Task: estimate the r2SCAN result for CuSrBaP2 (Cmc21).
Answer: cell volume per atom 27.2 Å^3/atom

Q: What does B1WC give for HgLi2SiS2Se2 (Fmm2)?
A: The calculated direct band gap is 2.599 eV.

Task: estimate the PBEsol result for Ti2MnFePd2Al2 (P-4m2).
Answer: formation energy from the elements -0.56 eV per atom

Task: estimate the HSE06 result for NaSrSnNbO6 (F-43m).
Answer: calculated direct band gap 5.117 eV

Q: What does r2SCAN give for Ga2B4As3Sb3 (P3m1)?
A: The C13 is 35.64 GPa, the C33 is 226.6 GPa, the C44 is 62.31 GPa, the Poisson's ratio (Hill) is 0.196, the empirically estimated Vickers hardness is 10.84 GPa and the speed of sound (longitudinal, polycrystalline) is 5.795 km/s.

Task: estimate the r2SCAN result for Sc4RhCo2Hg (R-3m) (-1.2% biaxial strain in the (0001) plane) (remark: doubtful).
Answer: E(ε) − E(0) 2.989 meV per atom and ⟨σ∥⟩ (tension positive) -2.313 GPa

Q: What does rSCAN give for AgHf (P4/nmm)?
A: The electronic density of states near the Fermi level (within about 0.2 eV) is 0.525 states/eV per atom and the Fermi velocity averaged over the Fermi surface is 4.832 10⁵ m/s.

Task: estimate the r2SCAN+rVV10 result for Al2Ni3PdZr2 (P3m1).
Answer: calculated band-gap energy 0.00 eV

Q: What does HSE06 give for La4Li4SiGe3 (C2)?
A: The cell volume per atom is 23.7 Å^3/atom.

Task: estimate the r2SCAN result for TlLiNaPO4 (I-4) (remark: doubtful).
Answer: hole effective mass mh* harmonically averaged over directions 1.093 m_0

Q: What does PBEsol give for CuMoTi6 (Pmmm) (remark: doubtful: it relaxed to a cell whose proportions differ from the given one's by over 8%)?
A: The cell volume per atom is 15.6 Å^3/atom.

Q: What does HSE06+D3(BJ) give for WSCl4 (P-1) (remark: doubtful)?
A: The hole effective mass mh* harmonically averaged over directions is 2.954 m_0.